Computed values

Calculations on an O atom (bonded to 2 Ga and 1 Zn; 3.32 Å from the defect) at an O vacancy holding two H (charge +2; as one H on metal and a hydroxyl; the missing O was bonded to 2 In and 2 Ga; nearest metals Ga at 1.8 Å, In at 2.0 Å, Ga at 2.4 Å, In at 2.6 Å and In at 3.7 Å) in melt-quenched amorphous InGaZnO4 (quench rate 270 K/ps) with LAK on r2SCAN geometries (remark: such values missed their lab check; a learned potential made the glass) yield a quadrupole coupling C_Q of ¹⁷O of 4.76 MHz. Calculations on an O atom (bonded to 2 In and 2 Ga; 2.57 Å from the defect) at an O vacancy holding one H (charge +1; as H on metal; the missing O was bonded to 2 Ga and 1 Zn; nearest metals Ga at 1.9 Å, Zn at 1.9 Å, Ga at 2.4 Å, Ga at 2.4 Å and Ga at 3.4 Å) in amorphous In-Ga-Zn-O (In:Ga:Zn = 2:1:1) with DFT-r2SCAN (remark: such values missed their lab check; a learned potential made the glass) yield a quadrupole coupling C_Q of ¹⁷O of 1.71 MHz and a field-gradient asymmetry η of 0.59. Calculations on an O atom (bonded to 3 Zn; to 4 Zn without the defect; 1.49 Å from the defect) at interstitial H (charge -1; as a hydroxyl; nearest metals Zn at 2.3 Å, Zn at 2.3 Å, Zn at 2.4 Å, Zn at 2.5 Å and Zn at 2.7 Å) in In-Zn-O in the amorphous phase (In:Zn at. ratio 1:3) with LAK on r2SCAN geometries (remark: such values missed their lab check; a learned potential made the glass; it may ionize in a larger cell; metals trap two of the electrons, and in HSE06 such forms are almost never as stable as charge +1; includes a lasting rearrangement of the glass) yield a quadrupole coupling C_Q of ¹⁷O of 2.93 MHz. Calculations on an O atom (bonded to 2 In and 2 Zn; 3.56 Å from the defect) at an O vacancy holding one H (charge +1; as H on metal; the missing O was bonded to 1 In and 3 Zn; nearest metals Zn at 1.7 Å, In at 2.2 Å, Zn at 2.4 Å, Zn at 2.5 Å and In at 3.3 Å) in In-Zn-O in the amorphous phase (In:Zn at. ratio 1:1) with LAK on r2SCAN geometries (remark: such values missed their lab check; a learned potential made the glass) yield a quadrupole coupling C_Q of ¹⁷O of 2.44 MHz. Calculations on an O atom (bonded to 1 In, 1 Ga and 2 Zn; 3.93 Å from the defect) at an O vacancy (charge +2; the missing O was bonded to 2 In, 1 Ga and 1 Zn; nearest metals Ga at 2.1 Å, In at 2.4 Å, In at 2.5 Å, Zn at 2.7 Å and In at 3.0 Å) in amorphous In-Ga-Zn-O (In:Ga:Zn = 4:2:3) with DFT-r2SCAN (remark: such values missed their lab check; a learned potential made the glass) yield a quadrupole coupling C_Q of ¹⁷O of 1.34 MHz and a field-gradient asymmetry η of 0.36. Calculations on an O atom (bonded to 3 In and 1 Zn at 1.97 to 2.39 Å) in amorphous In-Zn oxide (In:Zn = 5:1) (defect-free, quenched sample 1) with DFT-r2SCAN (remark: such values missed their lab check; a learned potential made the glass) yield a quadrupole coupling C_Q of ¹⁷O of -2.62 MHz and a field-gradient asymmetry η of 0.75. Calculations on an O atom (bonded to 1 Ga and 3 Zn; 3.28 Å from the defect) at interstitial H (charge -1; as H on metal; nearest metals Zn at 1.5 Å, In at 2.0 Å, In at 3.3 Å, Zn at 3.6 Å and In at 3.7 Å) in amorphous In-Ga-Zn-O (In:Ga:Zn = 1:1:2) with LAK on r2SCAN geometries (remark: such values missed their lab check; a learned potential made the glass; usually not the lowest form at this charge; includes a lasting rearrangement of the glass) yield a quadrupole coupling C_Q of ¹⁷O of 1.70 MHz. Calculations on an O atom (bonded to 2 In and 1 Ga; 2.91 Å from the defect) at an O vacancy holding two H (charge 0; as two H on metals; the missing O was bonded to 3 In and 1 Zn; nearest metals In at 1.9 Å, In at 2.5 Å, In at 2.5 Å, Zn at 2.6 Å and In at 3.6 Å) in amorphous In-Ga-Zn-O (In:Ga:Zn = 5:1:3) with DFT-r2SCAN (remark: such values missed their lab check; a learned potential made the glass) yield a quadrupole coupling C_Q of ¹⁷O of 5.22 MHz and a field-gradient asymmetry η of 0.47. Calculations on an O atom (bonded to 1 Ga and 3 Zn; 3.23 Å from the defect) at an O vacancy holding one H (charge +1; as H on metal; the missing O was bonded to 2 Ga and 1 Zn; nearest metals Zn at 1.9 Å, Ga at 2.1 Å, Ga at 2.2 Å, Ga at 3.2 Å and Zn at 3.2 Å) in amorphous Ga-Zn oxide (Ga:Zn = 1:1) with DFT-r2SCAN (remark: such values missed their lab check; a learned potential made the glass) yield a quadrupole coupling C_Q of ¹⁷O of 3.24 MHz and a field-gradient asymmetry η of 0.79. Calculations on an O atom (bonded to 2 In and 1 Zn; 3.33 Å from the defect) at an O vacancy (charge +2; the missing O was bonded to 1 In, 2 Ga and 1 Zn; nearest metals Zn at 2.0 Å, In at 2.1 Å, Ga at 2.2 Å, Ga at 2.3 Å and In at 3.7 Å) in amorphous In-Ga-Zn-O (In:Ga:Zn = 3:1:2) with HSE06 on r2SCAN geometries (remark: such values missed their lab check; a learned potential made the glass; includes a lasting rearrangement of the glass) yield a quadrupole coupling C_Q of ¹⁷O of 5.83 MHz. With HSE06 on r2SCAN geometries, we obtain for an O atom (bonded to 2 Ga and 1 Zn at 1.82 to 2.02 Å) in amorphous In-Ga-Zn-O (In:Ga:Zn = 1:3:2) (pristine, quenched model 5) (remark: such values missed their lab check; a learned potential made the glass) a quadrupole coupling C_Q of ¹⁷O of 4.18 MHz. With DFT-r2SCAN, we obtain for an O atom (bonded to 4 Zn; 3.88 Å from the defect) at interstitial H (charge -1; as a hydroxyl; nearest metals Zn at 2.4 Å, Zn at 2.4 Å, Zn at 2.4 Å, Ga at 2.9 Å and Zn at 2.9 Å) in Ga-Zn-O in the amorphous phase (Ga:Zn at. ratio 1:5) (remark: such values missed their lab check; a learned potential made the glass; metals trap two of the electrons, and in HSE06 such forms are almost never as stable as charge +1) a quadrupole coupling C_Q of ¹⁷O of 1.66 MHz and a field-gradient asymmetry η of 0.38.